First-principles data

With r²SCAN with spin–orbit coupling, we obtain for orthorhombic Cr2Ni5Ir [No. 55] an orbital magnetic moment of chromium with spins along the b axis of 0.005 Bohr magnetons, an orbital magnetic moment of iridium with spins along the b axis of 0.139 Bohr magnetons, a Cr orbital magnetic moment (spin quantization axis along a) of 0.000 Bohr magnetons and an Ir orbital magnetic moment (spin quantization axis along a) of 0.140 Bohr magnetons.
Calculations on trigonal FrFeMo2O8 [No. 147] with r²SCAN with spin–orbit coupling yield an orbital moment per Fe atom for M ∥ [−0.09 −0.11 1] of 0.011 Bohr magnetons and an orbital moment per Fe atom for M ∥ [1 −0.06 0.01] of 0.011 Bohr magnetons.
Calculations on tetragonal ZrMnPt2 [No. 139] with r²SCAN with spin–orbit coupling yield a Zr orbital moment for magnetization along the c axis of -0.027 Bohr magnetons, a Mn orbital moment for magnetization along the c axis of 0.017 Bohr magnetons, a Zr orbital magnetic moment (spin quantization axis along a) of 0.002 Bohr magnetons and a Mn orbital magnetic moment (spin quantization axis along a) of 0.008 Bohr magnetons.
With r²SCAN with spin–orbit coupling, we obtain for tetragonal Mn2CoInC [No. 123] a C orbital magnetic moment (spin quantization axis along a) of -0.001 Bohr magnetons.
With r²SCAN with spin–orbit coupling, we obtain for Hf3Mn2Co7 [R-3m] a Mn orbital magnetic moment (spin quantization axis along a) of 0.014 Bohr magnetons.
Calculations on tetragonal AgNi2VSe4 [No. 111] with r²SCAN with spin–orbit coupling yield a Se orbital moment for magnetization along the c axis of 0.002 Bohr magnetons and a Se orbital magnetic moment (spin quantization axis along a) of 0.003 Bohr magnetons.
Calculations on tetragonal Ti8CoAg3 [No. 123] with r²SCAN with spin–orbit coupling yield a Co orbital magnetic moment (spin quantization axis along a) of 0.039 Bohr magnetons.
Calculations on MgFeGe2 [Cmcm] with r²SCAN with spin–orbit coupling yield a Fe orbital magnetic moment (spin quantization axis along a) of 0.048 Bohr magnetons and an orbital magnetic moment of iron with spins along the b axis of 0.040 Bohr magnetons.
With r²SCAN with spin–orbit coupling, we obtain for trigonal In2VTe4 [No. 164] a V orbital moment for magnetization along the c axis of 0.018 Bohr magnetons.
With r²SCAN with spin–orbit coupling, we obtain for MnFeZn6 [P4/mmm] a Mn orbital moment for magnetization along the c axis of 0.012 Bohr magnetons, a Fe orbital moment for magnetization along the c axis of 0.052 Bohr magnetons, a Mn orbital magnetic moment (spin quantization axis along a) of 0.010 Bohr magnetons and a Fe orbital magnetic moment (spin quantization axis along a) of 0.057 Bohr magnetons.
With r²SCAN with spin–orbit coupling, we obtain for tetragonal YMn2Ga5 [No. 139] a Mn orbital moment for magnetization along the c axis of 0.013 Bohr magnetons and a Mn orbital magnetic moment (spin quantization axis along a) of 0.011 Bohr magnetons.
With r²SCAN with spin–orbit coupling, we obtain for tetragonal SrCoP [No. 129] a Co orbital moment for magnetization along the c axis of 0.010 Bohr magnetons and a Co orbital magnetic moment (spin quantization axis along a) of 0.007 Bohr magnetons.
Calculations on monoclinic Zr3Fe [No. 12] with r²SCAN with spin–orbit coupling yield an orbital moment per Fe atom for M ∥ [0.43 0 1] of 0.035 Bohr magnetons and an orbital magnetic moment of iron with spins along the b axis of 0.030 Bohr magnetons.
With r²SCAN with spin–orbit coupling, we obtain for hexagonal Y6FeSn2 [No. 189] a Fe orbital moment for magnetization along the c axis of 0.047 Bohr magnetons and a Fe orbital magnetic moment (spin quantization axis along a) of 0.056 Bohr magnetons.
With r²SCAN with spin–orbit coupling, we obtain for monoclinic FeRh3Ir4 [No. 12] an orbital moment per Fe atom for M ∥ [0.06 0 1] of 0.099 Bohr magnetons and an orbital moment per Fe atom for M ∥ [1 0 0.15] of 0.067 Bohr magnetons.
With r²SCAN with spin–orbit coupling, we obtain for monoclinic Na3Cu2IrO6 [No. 12] an orbital moment per Cu atom for M ∥ [1 0.58 0.74] of 0.019 Bohr magnetons, an orbital moment per Ir atom for M ∥ [1 0.58 0.74] of 0.188 Bohr magnetons, an orbital moment per Cu atom for M ∥ [−0.69 0.09 1] of 0.079 Bohr magnetons and an orbital moment per Ir atom for M ∥ [−0.69 0.09 1] of 0.157 Bohr magnetons.
With r²SCAN with spin–orbit coupling, we obtain for rhombohedral NiPdPt2 [No. 166] a Ni orbital moment for magnetization along the c axis of 0.044 Bohr magnetons, a Pd orbital moment for magnetization along the c axis of 0.038 Bohr magnetons, a Pt orbital moment for magnetization along the c axis of 0.042 Bohr magnetons, a Ni orbital magnetic moment (spin quantization axis along a) of -0.001 Bohr magnetons, a Pd orbital magnetic moment (spin quantization axis along a) of 0.009 Bohr magnetons and a Pt orbital magnetic moment (spin quantization axis along a) of 0.078 Bohr magnetons.
With r²SCAN with spin–orbit coupling, we obtain for rhombohedral Fe3ZnC [No. 166] a Fe orbital moment for magnetization along the c axis of 0.055 Bohr magnetons, a Zn orbital moment for magnetization along the c axis of -0.002 Bohr magnetons, a Fe orbital magnetic moment (spin quantization axis along a) of 0.043 Bohr magnetons and a Zn orbital magnetic moment (spin quantization axis along a) of 0.001 Bohr magnetons.
Calculations on tetragonal ScMn2Si2 [No. 139] with r²SCAN with spin–orbit coupling yield a Mn orbital moment for magnetization along the c axis of 0.020 Bohr magnetons and a Mn orbital magnetic moment (spin quantization axis along a) of 0.018 Bohr magnetons.
Calculations on tetragonal Y2CoNi3Si4 [No. 115] with r²SCAN with spin–orbit coupling yield a Co orbital moment for magnetization along the c axis of 0.047 Bohr magnetons and a Co orbital magnetic moment (spin quantization axis along a) of 0.044 Bohr magnetons.
With r²SCAN with spin–orbit coupling, we obtain for tetragonal V2Fe2Au [No. 127] a Fe orbital moment for magnetization along the c axis of 0.048 Bohr magnetons, an Au orbital moment for magnetization along the c axis of 0.010 Bohr magnetons, a Fe orbital magnetic moment (spin quantization axis along a) of 0.047 Bohr magnetons and an Au orbital magnetic moment (spin quantization axis along a) of 0.004 Bohr magnetons.
Calculations on tetragonal FeRu2Rh9 [No. 123] with r²SCAN with spin–orbit coupling yield a Fe orbital magnetic moment (spin quantization axis along a) of 0.062 Bohr magnetons, a Ru orbital magnetic moment (spin quantization axis along a) of 0.013 Bohr magnetons and an orbital magnetic moment of iron with spins along the b axis of 0.067 Bohr magnetons.
With r²SCAN with spin–orbit coupling, we obtain for monoclinic Ni8Pt2Sb [No. 12] an orbital moment per Pt atom for M ∥ [1 0 0.54] of 0.078 Bohr magnetons and an orbital moment per Pt atom for M ∥ [0.02 0 1] of 0.081 Bohr magnetons.
With r²SCAN with spin–orbit coupling, we obtain for orthorhombic VCrB3 [No. 63] an orbital moment per Cr atom for M ∥ [0 −0.04 1] of -0.012 Bohr magnetons and a Cr orbital magnetic moment (spin quantization axis along a) of -0.007 Bohr magnetons.
With r²SCAN with spin–orbit coupling, we obtain for La6FeGa2 [P-62m] a Fe orbital moment for magnetization along the c axis of 0.040 Bohr magnetons and a Fe orbital moment for magnetization along [120] of 0.040 Bohr magnetons.
With r²SCAN with spin–orbit coupling, we obtain for Ni5Ir [P-62m] an Ir orbital moment for magnetization along the c axis of 0.103 Bohr magnetons and an Ir orbital magnetic moment (spin quantization axis along a) of 0.145 Bohr magnetons.
Calculations on rhombohedral YMg2Ni9 [No. 166] with r²SCAN with spin–orbit coupling yield an Y orbital magnetic moment (spin quantization axis along a) of -0.004 Bohr magnetons.
Calculations on triclinic Co5Ni2Rh2 [No. 2] with r²SCAN with spin–orbit coupling yield an orbital moment per Ni atom for M ∥ [−0.28 1 −0.67] of 0.049 Bohr magnetons, an orbital moment per Rh atom for M ∥ [−0.28 1 −0.67] of 0.055 Bohr magnetons, an orbital moment per Ni atom for M ∥ [1 0.07 −0.24] of 0.045 Bohr magnetons and an orbital moment per Rh atom for M ∥ [1 0.07 −0.24] of 0.055 Bohr magnetons.
With r²SCAN with spin–orbit coupling, we obtain for orthorhombic LaFe2Al [No. 51] an Al orbital moment for magnetization along the c axis of -0.003 Bohr magnetons, a La orbital magnetic moment (spin quantization axis along a) of -0.008 Bohr magnetons and an Al orbital magnetic moment (spin quantization axis along a) of -0.005 Bohr magnetons.
Calculations on LaCrO3 [Pnma] with r²SCAN with spin–orbit coupling yield a Cr orbital magnetic moment (spin quantization axis along a) of -0.022 Bohr magnetons.
Calculations on orthorhombic Ti6Fe5Pt [No. 65] with r²SCAN with spin–orbit coupling yield a Pt orbital moment for magnetization along the c axis of 0.042 Bohr magnetons.
Calculations on orthorhombic MnIn2TeO8 [No. 65] with r²SCAN with spin–orbit coupling yield an orbital moment per Mn atom for M ∥ [0.08 1 0] of -0.021 Bohr magnetons.